Crystal, Space group, Case, Theory, Remark, Result
Pt-In compound Pt3In, "P63/mmc, #194", -, WC, -, density of states within about 0.2 eV of the Fermi level 0.853 states/eV per atom
Ag-Ga compound Ag8Ga, "I4/mmm, #139", -, GGA-PBEsol, -, density of states within about 0.2 eV of the Fermi level 0.275 states/eV per atom
magnesium scandium nitride MgSc3N, "Pm-3m, #221", "neutral magnesium vacancy (V_Mg), 35-atom supercell, referenced to the pure elements", DFT-LDA, doubtful: it includes the strain energy of another functional's geometry, formation energy 2.30 eV
Sr-Mg-In compound Sr3Mg2In9, "C2/m, #12", "neutral magnesium vacancy (V_Mg), 28-atom supercell, referenced to the pure elements", r2SCAN+SOC, doubtful: it includes the strain energy of another functional's geometry, formation energy 0.40 eV
Au-Ag compound Au2Ag, "Pnma, #62", "neutral gold on the silver site (Au_Ag), Au-rich limit, 24-atom supercell", PET-OMat-S (machine-learned potential), -, formation energy -0.05 eV
indium niobium vanadium oxide In2NbVO8, "I-4, #82", -, RPA@r2SCAN, doubtful: the cell and its end members may not have kept one structure, energy of mixing from InVO4 and InNbO4 in the I41/a structure -7.095 meV/atom
In3Ga5P2As6, P1, "Pb substituting for Ga (site 1 of 5), 1 in 10", r2SCAN meta-GGA, doubtful, substitution energy 1.51 eV
Ba5CaMg4, P4/mmm, -, MACE-MPA-0 (machine-learned potential), without LO-TO splitting, highest zone-center phonon 149 cm-1
Sn3GeS4Se2Te2, "Cm, #8", -, r2SCAN+D3(BJ), -, formation energy -0.31 eV/atom
Mn-Fe-Ni compound MnFeNi2, "P4/mmm, #123", "neutral manganese on the iron site (Mn_Fe), 32-atom supercell, referenced to the pure elements", r2SCAN meta-GGA, -, formation energy -0.66 eV
zirconium tantalum tin selenide ZrTaSnSe6, "Cm, #8", "two-dimensional (2D) nanosheet, 1 monolayer", HSE06+D3(BJ), doubtful, work function 5.33 eV
potassium vanadium bromide K2VBr6, "C2/m, #12", "(110) facet, d_slab = 11.7 Å", r2SCAN meta-GGA, -, magnetic moment 0.11 μB/atom
L10 VRh, -, -, LDA (VWN), -, calculated band gap 0.00 eV
ZrGeSeTe3, "Cmc21, #36", "chlorine substituting for selenium (Cl_Se), site fraction 1/6", r2SCAN+D3(BJ), -, lattice constant a 3.927 Å; lattice constant b 16.78 Å; lattice constant c 10.55 Å; mean distance from the doped site to its 3 nearest neighbours 2.741 Å; change in volume per atom -0.683 %
lanthanum bismuth telluride La4Bi3Te, "I4/mmm, #139", -, r2SCAN+rVV10, -, density of states within about 0.4 eV of the Fermi level 0.333 states/eV per atom
Ir-Ni compound Ir3Ni, "I4/mmm, #139", "(100) facet, d_slab = 9.4 Å", optPBE-vdW, -, work function 5.60 eV